We ran optB86b-vdW on an AbC CaB-stacked parallel bilayer of CdCl₂ over HfSe₂ (sites lettered from the bottom, anions in capitals, strained to a common lattice) (remark: not checked against measurements; sensitive to the choice of valence shells) and found that its E − E(AbC AbC) is 67.23 meV per unit cell and its d_int (distance between the layers' facing atomic planes) is 3.634 Å. We ran rev-vdW-DF2 on the reaction Ru(PhEt)* + O* → Ru* + cyclo[C(CH2CH3)CH(O)CHCHCHCH]* on Ru(10-11) (PhEt: ethylbenzene) (remark: this method puts whole depositions too far uphill) and found that its surface reaction energy ΔE, each adsorbate in its own cell is 0.85 eV. We ran PBE0-D3(BJ)//ωB97X-D3(BJ) on the gas-phase dissociative ionization e⁻ + LaCp2Br → LaCp2 + Br⁺ + 2 e⁻ (remark: not checked against measurements) and found that its thermochemical onset at 0 K is 16.46 eV. We ran DFT (PBEsol) on cation-codoped polar orthorhombic HfO₂ containing Mg (3.12% of cation sites) and Ta (6.25% of cation sites) (stress-free, one quasi-random Hf29Ta2MgO64 cell) and found that its ⟨ε^S⟩, static relative permittivity is 22.8, its static dielectric tensor component ε11 at fixed strain, with 1 along the long axis a is 20.4, its static dielectric constant along b at fixed strain is 25.3 and its static k value along the polar c axis at fixed strain is 22.7. When an O atom (bonded to 3 In and 1 Ga; 3.04 Å from the defect) at interstitial H (charge -1; as H on metal; nearest metals In at 1.8 Å, In at 2.0 Å, In at 3.0 Å, In at 3.4 Å and Ga at 3.5 Å) in amorphous indium gallium oxide with an atomic In:Ga ratio of 2:1 is calculated with HSE06 on r2SCAN geometries (remark: such values missed their lab check; a learned potential made the glass; usually not the lowest form at this charge; includes a lasting rearrangement of the glass; the sign means little, as η is near 1), the ¹⁷O QCC (C_Q) is 1.64 MHz. When a Ga atom (neighbours O at 1.83, 1.89, 1.97, 1.99 and 2.02 Å; nearest metal Ga at 2.81 Å; 6.76 Å from the defect) at an O vacancy holding one H (charge 0; as H on metal; the missing O was bonded to 2 Ga and 1 Zn; nearest metals Zn at 1.8 Å, Ga at 2.0 Å, Ga at 2.8 Å, Ga at 3.7 Å and Ga at 4.0 Å) in amorphous InGaZnO₄ with a low mass density of 5.24 g cm⁻³ is calculated with DFT (r2SCAN) (remark: a learned potential made the glass; this form is never the stable one in HSE06), the Ns↑ − Ns↓ in the atom's PAW sphere is 0.003 electrons, the atomic p spin population (PAW sphere) is 0.001 electrons and the d-projected spin population within the atomic PAW sphere is 0.001 electrons. When the reaction SiH4* → SiH3* + H* on Si-terminated tetragonal MoSi2(112) precovered with 3.6 (Cp) per nm² (1.65 nm² cell) is calculated with harmonic transition-state theory on r2SCAN+rVV10//rev-vdW-DF2 (remark: the same calculation in rev-vdW-DF2 missed its lab check on clean surfaces' barriers; the layer rearranges into a higher form than its reference, and a lower one may exist; the barrier may be too high, as the path starts above the reactants' lowest state; the search may have missed a lower arrangement of the layer), the log10(k_rev/s⁻¹) at 300 °C, per site at unit coverages is 0.0. When the surface reaction HCOOH* → HCO* + OH* on Ir(211) precovered with 1.6 (Cp)/nm² (1.82 nm² cell) is calculated with RPBE//rev-vdW-DF2 (remark: any barrier to entering the layer is left out), the TS energy vs. gas-phase reactant is 0.31 eV. We ran LDA on rescaled PBEsol geometries on the (40-41) face of Co (cobalt) (space group No. 194) (unreconstructed, terrace ending in a close pair of planes, vicinal to (10-10), second lowest-energy edge termination in PBEsol, whose least coordinated atom is Co with 6 neighbours) (remark: not checked against measurements) and found that its surface formation energy is 3.23 J/m2. As measured, Co (phase not stated) has a mean surface energy of 2.282 J/m² (high temperature, printed temperature unit doubtful). When the [Ti(NH₂OH)(H₂O)₅]³⁺ complex in water (octahedral, doublet, ligand bound by 1 O on N, protonated at amine N; ligand, in any protonation state: hydroxylamine) is calculated with ωB97M-V/SMD//B3LYP-D4 with no outer waters, the IAO-derived charge on the titanium atom is 1.46 e, the q_IAO(NH₂OH ligand) is 0.43 e, the average IAO charge per water ligand is 0.22 e, the charge of the most positive hydrogen atom in the intrinsic atomic orbital basis is 0.452 e and the unpaired spin population on the Ti atom is 1.00. When the band of the C-C stretch of CH bonded to two C and Ru (the lower in wavenumber of 2 such; one mode per cell) at the reacting site before the step O-H* + O-Ru(C5H5)* → (O)2Ru* + CpH (earlier: RuCp2 binds at O-H and loses Cp as CpH) on amorphous SiO₂ surface carrying 4.1 × 10¹⁴ OH/cm² (1.5 nm² cell) is calculated with rev-vdW-DF2 (remark: such values missed their lab check in r2SCAN+rVV10; one small patch, and a learned potential made the glass), the ω_harm is 1095 cm-1. We ran r2SCAN+rVV10 on Hf(NMe2)4 adsorbed on diamond(111), with one H on each top C atom (coverage 1.14 per nm², intact) and found that its surface preparation energy (distortion to the adsorption geometry) is 0.00 eV, its ΔE_def of the adsorbate is 0.08 eV, its interaction energy of adsorbate and substrate frozen in their adsorbed geometries is -0.73 eV and its ΔEc,nl on adsorption (nonlocal dispersion term) is -0.67 eV. When an In atom (with a share of the trapped electrons; neighbours O at 2.17, 2.27, 2.27 and 2.40 Å; H at 1.91 Å; nearest metal Ga at 2.82 Å; 1.77 Å from the defect) at an O vacancy holding one H (charge -1; as H on metal; the missing O was bonded to 1 In, 1 Ga and 1 Zn; nearest metals In at 1.8 Å, Zn at 2.1 Å, Ga at 2.3 Å, In at 3.2 Å and In at 3.3 Å) in amorphous In-Ga-Zn oxide (In:Ga:Zn = 2:3:1) is calculated with DFT (r2SCAN) (remark: a learned potential made the glass; it may ionize in a larger cell; metals trap two of the electrons, and in HSE06 such forms are almost never as stable as charge +1; includes a lasting rearrangement of the glass), the defect-induced increase in the s-electron population of the atom's sphere is 0.05. We ran rev-vdW-DF2 on CH₃ on Al/Ir-terminated IrAl(110) in the presence of preadsorbed PF₃ (2.9 × 10¹⁴ cm⁻²) (1.02 nm² cell) (remark: this method missed its lab check on clean surfaces) and found that its adsorption energy ΔE_ads (exothermic negative) is -2.05 eV and its change in adsorption energy relative to the clean surface (positive = weaker binding) is -0.01 eV. When the gas-phase silylation Ni(dmap)2 + Si2H6 → Ni(SiH3)(dmap) + SiH3OCH(CH2N(CH3)2)(CH3) (dmap: 1-dimethylamino-2-propoxide) is calculated with transition-state theory with Eckart tunneling on ωB97M-V//ωB97X-D3(BJ) (remark: not checked against measurements; part of the path wasn't followed, so the barrier may be higher; needs a change of spin, so may be far slower; another path, which needs no crossing of spins, may set the rate), the log10 of the reactive fraction of collisions (spin-triplet route, 100 °C, infinite-pressure limit) is -8.7, the log10 of the reactive fraction of collisions (spin-triplet route, 200 °C, infinite-pressure limit) is -8.0, the log10 of the reactive fraction of collisions (spin-triplet route, 300 °C, infinite-pressure limit) is -7.6 and the log10 of the reactive fraction of collisions (spin-triplet route, 400 °C, infinite-pressure limit) is -7.2. We ran r2SCAN+rVV10 on a single rhenium atom on the (111) face of palladium (remark: this method missed its lab check on barriers; functionals disagree on its spin; the slab's magnetism may be an artefact) and found that its adatom migration barrier for hopping in the most favorable direction is 0.085 eV.